Calculated properties

Zr3Pd4As4 (space group I-42m, no. 121) by GGA-PBEsol => formation energy -0.74 eV/atom
CuPd4Se (space group C2/m, no. 12) by TM (remark: doubtful: it includes the strain energy of another functional's geometry) => formation energy -0.09 eV/atom